Computed values

When intermetallic ZrTiAg in I4mm, No. 107 (-1% uniaxial strain parallel to [100]) is calculated with hybrid DFT (HSE06), the wavenumber of the lowest-lying optical phonon at the Brillouin zone centre (negative if imaginary) is 122.5 cm-1.
We ran MACE-MPA-0 (machine-learned potential) on CoSiN₂ in P6₃/mmc, No. 194 and found that its ΔH_f is 0.16 eV/atom.
We ran DFT-PBEsol on intermetallic LaPdAg₂ in R3m, No. 160 (lattice parameters set to LaPdCu₂ values) and found that its wavenumber of the lowest-lying optical phonon at the Brillouin zone centre (negative if imaginary) is 96.53 cm-1.
When ordered Hg₀.₂Zn₀.₈Te in P3m1, No. 156 is calculated with MACE-MPA-0 (machine-learned potential), the volume is 31.2 Å³ per atom.
We ran DFT (r2SCAN) on tin carbide (Sn₃C) in R3̄m, No. 166 and found that its volume is 23.5 Å³ per atom.
We ran SevenNet-l3i5 (machine-learned potential) on Pt2Cd2SSe3 in R3m and found that its wavenumber of the lowest-lying optical phonon at the Brillouin zone centre (negative if imaginary) is -55.36 cm-1.
When ordered Ta₀.₅Nb₀.₅Ru in P4/mmm, No. 123 is calculated with PET-OMAD-S (machine-learned potential) (remark: without LO-TO splitting), the highest Γ-point phonon frequency is 215 cm-1.
When MnIr2Al in Fm-3m (on the lattice of MnCo2Al) is calculated with vdW-DF2, the density of states N(E) averaged over approximately E_F ± 0.2 eV is 0.561 states/eV per atom, the Fermi velocity averaged over the Fermi surface is 2.428 10⁵ m/s, the spin polarization near E_F is 93.27 % and the maximum site-projected spin moment is 3.127 μ_B.